Computed values

The reaction HfCl4 → HfCl3* + Cl* at a full inhibitor layer of aniline (bound by aniline → aniline*; 0.9 per nm²) on a-Al₂O₃ with 7.2 F/nm² (1.11 nm² surface unit cell, gas-phase pressure of 10 Pa) was studied in transition-state theory on r²SCAN+rVV10 (remark: not checked against measurements; in the adsorbed product the ligand only bridges to the surface; one patch of a glass that a learned potential made; the product can fall back, so it assumes a further step that takes 1 s; the slab has a lower form; with estimated vibrations), where its log10 of the net rate per site in s⁻¹ at 150 °C, for this reaction in the absence of competing ones equals -0.7, its log10 of the net rate per site in s⁻¹ at 250 °C, for this reaction in the absence of competing ones equals -1.4 and its log10 of the net rate per site in s⁻¹ at 350 °C, for this reaction in the absence of competing ones equals -3.4. Within transition-state theory on rev-vdW-DF2//r²SCAN+rVV10, the reaction O-[C6H11]* + HfCl4 → O-HfCl3* + [C6H11]Cl at a full inhibitor layer of 3-hexyne (bound by hexyne + H* → C6H11*; 3.1 per nm²) on TiN(111) terminated by a full O overlayer where the next N plane would sit, with one H per three O (1.62 nm² surface unit cell, gas-phase pressure of 10 Pa) (remark: not checked against measurements; from a constrained structure, not a true saddle; the final products' energy is unknown; with estimated vibrations) is found to have a log10 of the net rate per site in s⁻¹ at 150 °C, for this reaction in the absence of competing ones of -50.5, a log10 of the net rate per site in s⁻¹ at 250 °C, for this reaction in the absence of competing ones of -41.2 and a log10 of the net rate per site in s⁻¹ at 350 °C, for this reaction in the absence of competing ones of -34.9. Within transition-state theory on rev-vdW-DF2//r²SCAN+rVV10, the reaction Mo(NMe2)3* + H2 → MoH(NMe2)2* + HNMe2 on wurtzite CoO(0001) with 5.7 bridging OH per nm² (a model of cobalt's native oxide), carrying the product of O-H* + Mo(NMe2)4 → O-Mo(NMe2)3* + HNMe2 (1.40 nm² surface unit cell, gas-phase pressure of 10 Pa) (remark: not checked against measurements; a higher saddle may lie on the way; its electronic state is in doubt; the precursor's own reaction is doubtful; the reference surface relaxed to a lower form; this method nearly closes the oxide's gap) is found to have a log10 of the net rate per site in s⁻¹ at 150 °C, for this reaction in the absence of competing ones of -3.4, a log10 of the net rate per site in s⁻¹ at 250 °C, for this reaction in the absence of competing ones of -2.2, a log10 of the net rate per site in s⁻¹ at 350 °C, for this reaction in the absence of competing ones of -1.4 and a log10 of the net rate per site in s⁻¹ at 450 °C, for this reaction in the absence of competing ones of -0.8. The reaction Ru(EtCp)(dmpd) → C14H19Ru* + H* (by C-H scission; Ru(EtCp)(dmpd) = (2,4-dimethylpentadienyl)(ethylcyclopentadienyl)ruthenium) at a full inhibitor layer of acetylacetone (enol) (bound by Hacac → C5H7O2* + ½ H2; 2.7 per nm²) on clean Cu(111) surface (1.48 nm² surface unit cell, gas-phase pressure of 10 Pa) was studied in transition-state theory on optB88-vdW//r²SCAN+rVV10 (remark: not checked against measurements; an unconfirmed saddle; assumes that the H is carried off; the inhibitors move aside, over an unknown barrier; with estimated vibrations), where its log10 of the net rate per site in s⁻¹ at 150 °C, for this reaction in the absence of competing ones equals -17.7, its log10 of the net rate per site in s⁻¹ at 250 °C, for this reaction in the absence of competing ones equals -14.5 and its log10 of the net rate per site in s⁻¹ at 350 °C, for this reaction in the absence of competing ones equals -12.3. The reaction O-H* + ZrCp(NMe2)3 → O-Zr(C5H5)(NMe2)2* + HNMe2 (ZrCp(NMe2)3 = (cyclopentadienyl)tris(dimethylamido)zirconium) at a full inhibitor layer of (dimethylamino)trimethylsilane (bound by SiMe3(NMe2) + H* → SiC3H9* + C2H7N; 2.8 per nm²), less one molecule per cell, on amorphous SiO₂ surface with an OH density of 4.1 nm⁻² (1.45 nm² surface unit cell, gas-phase pressure of 10 Pa) was studied in transition-state theory on ωB97M-V//r²SCAN+rVV10 (remark: not checked against measurements; an unconfirmed saddle; one patch of a glass that a learned potential made; the separated products may be too high; the slab has a lower form; with estimated vibrations), where its log10 of the net rate per site in s⁻¹ at 150 °C, for this reaction in the absence of competing ones equals 4.0, its log10 of the net rate per site in s⁻¹ at 250 °C, for this reaction in the absence of competing ones equals 2.9 and its log10 of the net rate per site in s⁻¹ at 350 °C, for this reaction in the absence of competing ones equals 1.9. The reaction Si-H* + Ge2H6 → Si-GeH3* + GeH4 on Si(110) covered by a monolayer of hydrogen (one atom bound to each uppermost Si) (1.25 nm² surface unit cell, gas-phase pressure of 10 Pa) was studied in transition-state theory on ωB97M-V//r²SCAN+rVV10 (remark: r2SCAN+rVV10 missed its lab check on sticking probabilities; a lower path may exist; an upper limit; with estimated vibrations), where its log10 of the net rate per site in s⁻¹ at 150 °C, for this reaction in the absence of competing ones equals -29.5, its log10 of the net rate per site in s⁻¹ at 250 °C, for this reaction in the absence of competing ones equals -23.7, its log10 of the net rate per site in s⁻¹ at 350 °C, for this reaction in the absence of competing ones equals -19.8 and its log10 of the net rate per site in s⁻¹ at 450 °C, for this reaction in the absence of competing ones equals -16.9. The reaction Hf(NMe2)4 → HfC8H24N4(H)* (in which the surface's O-H bond parts, with what it took from the surface in brackets; Hf(NMe2)4 = tetrakis(dimethylamido)hafnium) at a full inhibitor layer of 1-hexyne (bound by BuCCH + OH* → C6H9* + H2O; 5.0 per nm²), less one molecule per cell, on amorphous HfO2 with 6.7 OH per nm² (1.19 nm² cell, gas at 10 Pa) was studied in transition-state theory on rev-vdW-DF2//r²SCAN+rVV10 (remark: not checked against measurements; from a constrained structure, not a true saddle; one patch of a glass that a learned potential made; the product can fall back, so it assumes a further step that takes 1 s; the top may be a constrained point on the way into the layer; with estimated vibrations), where its log10 of the net rate per site in s⁻¹ at 150 °C, for this reaction in the absence of competing ones equals -16.0, its log10 of the net rate per site in s⁻¹ at 250 °C, for this reaction in the absence of competing ones equals -17.0 and its log10 of the net rate per site in s⁻¹ at 350 °C, for this reaction in the absence of competing ones equals -17.6. Within transition-state theory on optB88-vdW//r²SCAN+rVV10, the reaction Ta(NtBu)(NMe2)3 → C10H26N4Ta* + H* (by C-H scission; Ta(NtBu)(NMe2)3 = (tert-butylimido)tris(dimethylamido)tantalum) at a full inhibitor layer of butanethiol (bound by BuSH → C4H9S* + ½ H2; 5.7 per nm²), less one molecule per cell, on clean Ru(0001) surface (1.57 nm² surface unit cell, gas-phase pressure of 10 Pa) (remark: not checked against measurements; an unconfirmed saddle; assumes that the H is carried off; with estimated vibrations) is found to have a log10 of the net rate per site in s⁻¹ at 150 °C, for this reaction in the absence of competing ones of -22.6, a log10 of the net rate per site in s⁻¹ at 250 °C, for this reaction in the absence of competing ones of -19.6 and a log10 of the net rate per site in s⁻¹ at 350 °C, for this reaction in the absence of competing ones of -17.6. The reaction [C4H9O3P]H* + MoF6 → [C4H9O3P]MoF5* + HF at a full inhibitor layer of butylphosphonic acid (bound by BuPO3H2 → PC4H10O3* + ½ H2; 5.9 per nm²), less one molecule per cell, on clean Mo(110) surface (1.54 nm² surface unit cell, gas-phase pressure of 10 Pa) was studied in transition-state theory on optB88-vdW//r²SCAN+rVV10 (remark: not checked against measurements; each molecule is taken to wait as the bound ion; from a constrained structure, not a true saddle; the adsorbed precursor is ionized, so this holds only at about one per cell; the reference layer relaxed to a lower form; the top may be a constrained point on the way into the layer; with estimated vibrations), where its log10 of the net rate per site in s⁻¹ at 250 °C, for this reaction in the absence of competing ones equals -3.6, its log10 of the net rate per site in s⁻¹ at 400 °C, for this reaction in the absence of competing ones equals -0.1 and its log10 of the net rate per site in s⁻¹ at 550 °C, for this reaction in the absence of competing ones equals 1.9. The reaction [C4H9S]* + MoO2Cl2 → Cl* + [C4H9S]MoO2Cl at a full inhibitor layer of butanethiol (bound by BuSH → C4H9S* + ½ H2; 7.0 per nm²), less one molecule per cell, on clean Rh(111) surface (0.99 nm² surface unit cell, gas-phase pressure of 10 Pa) was studied in transition-state theory on rev-vdW-DF2//r²SCAN+rVV10 (remark: not checked against measurements; from a constrained structure, not a true saddle; its electronic state is in doubt; r2SCAN+rVV10's magnetism here may be an artefact; the reference layer relaxed to a lower form; the separated products may be too high; the top may be a constrained point on the way into the layer; with estimated vibrations), where its log10 of the net rate per site in s⁻¹ at 250 °C, for this reaction in the absence of competing ones equals -13.4, its log10 of the net rate per site in s⁻¹ at 400 °C, for this reaction in the absence of competing ones equals -10.4 and its log10 of the net rate per site in s⁻¹ at 550 °C, for this reaction in the absence of competing ones equals -8.5. Within transition-state theory on rev-vdW-DF2//r²SCAN+rVV10, the reaction N-H* + Hf(NEtMe)4 → N-Hf(NEtMe)3* + HNEtMe (Hf(NEtMe)4 = tetrakis(ethylmethylamido)hafnium) on F/NH-terminated amorphous Si₃N₄ (4.3 F nm⁻², 4.3 NH nm⁻²) (1.16 nm² surface unit cell, gas-phase pressure of 10 Pa) (remark: this method missed its lab check on sticking probabilities; crowded by its periodic images; its edge-sharing tetrahedra may be unusually reactive; one patch of a glass that a learned potential made; the slab has a lower form; with estimated vibrations) is found to have a log10 of the net rate per site in s⁻¹ at 150 °C, for this reaction in the absence of competing ones of 1.6, a log10 of the net rate per site in s⁻¹ at 250 °C, for this reaction in the absence of competing ones of 0.5, a log10 of the net rate per site in s⁻¹ at 350 °C, for this reaction in the absence of competing ones of -0.3 and a log10 of the net rate per site in s⁻¹ at 450 °C, for this reaction in the absence of competing ones of -0.8. Within transition-state theory on r²SCAN+rVV10, the reaction Hf(NMe2)4 → Hf(NMe2)3* + NMe2* (Hf(NMe2)4 = tetrakis(dimethylamido)hafnium) at a full inhibitor layer of ethanol (bound by EtOH → C2H5O* + ½ H2; 7.8 per nm²), less one molecule per cell, on uncovered cubic TaN(100) in a distorted form (1.54 nm² surface unit cell, gas-phase pressure of 10 Pa) (remark: not checked against measurements; a structure isn't fully relaxed; from a constrained structure, not a true saddle; its electronic state is in doubt; the final products' energy is unknown; the ideal slab's distortion is peculiar to this cell; the inhibitors move aside, over an unknown barrier; with estimated vibrations) is found to have a log10 of the net rate per site in s⁻¹ at 150 °C, for this reaction in the absence of competing ones of -45.2, a log10 of the net rate per site in s⁻¹ at 250 °C, for this reaction in the absence of competing ones of -37.9 and a log10 of the net rate per site in s⁻¹ at 350 °C, for this reaction in the absence of competing ones of -32.9. The reaction Hf(NEtMe)4 → C12H31HfN4* + H* (by C-H scission; Hf(NEtMe)4 = tetrakis(ethylmethylamido)hafnium) at a full inhibitor layer of butanethiol (bound by BuSH → C4H9S* + ½ H2; 6.1 per nm²), less one molecule per cell, on clean W(110) surface (1.48 nm² surface unit cell, gas-phase pressure of 10 Pa) was studied in transition-state theory on rev-vdW-DF2//r²SCAN+rVV10 (remark: not checked against measurements; a higher saddle may lie on the way; assumes that the H is carried off; the reference layer relaxed to a lower form; with estimated vibrations), where its log10 of the net rate per site in s⁻¹ at 150 °C, for this reaction in the absence of competing ones equals -29.9, its log10 of the net rate per site in s⁻¹ at 250 °C, for this reaction in the absence of competing ones equals -25.6 and its log10 of the net rate per site in s⁻¹ at 350 °C, for this reaction in the absence of competing ones equals -22.6. The reaction C4H9S* + H2O → BuSH + OH* at a full inhibitor layer of butanethiol (bound by BuSH + OH* → C4H9S* + H2O; 4.1 per nm²) on OH-terminated a-MoO₃ (4.1 OH/nm²) as a model for molybdenum native oxide (1.46 nm² surface unit cell, gas-phase pressure of 10 Pa) was studied in transition-state theory on r²SCAN+rVV10 (remark: this method missed its lab check on layers' densities and losses; an upper limit; from a constrained structure, not a true saddle; one patch of a glass that a learned potential made; the loss may only thin the layer; with estimated vibrations), where its log10 of the net rate per site in s⁻¹ at 150 °C, for this reaction in the absence of competing ones equals -8.0, its log10 of the net rate per site in s⁻¹ at 250 °C, for this reaction in the absence of competing ones equals -5.9, its log10 of the net rate per site in s⁻¹ at 350 °C, for this reaction in the absence of competing ones equals -4.4 and its log10 of the net rate per site in s⁻¹ at 450 °C, for this reaction in the absence of competing ones equals -3.3. Within transition-state theory on r²SCAN+rVV10, the reaction [C4H9O3P]H* + Ru(EtCp)2 → [C4H9O3P]Ru(EtCp)* + EtCpH (Ru(EtCp)2 = bis(ethylcyclopentadienyl)ruthenium) at a full inhibitor layer of butylphosphonic acid (bound by BuPO3H2 → PC4H10O3* + ½ H2; 5.4 per nm²) on bare Co(0001) (1.47 nm² cell, gas at 10 Pa) (remark: not checked against measurements; from a constrained structure, not a true saddle; the final products' energy is unknown; with estimated vibrations) is found to have a log10 of the net rate per site in s⁻¹ at 150 °C, for this reaction in the absence of competing ones of -84.9, a log10 of the net rate per site in s⁻¹ at 250 °C, for this reaction in the absence of competing ones of -69.0 and a log10 of the net rate per site in s⁻¹ at 350 °C, for this reaction in the absence of competing ones of -58.1.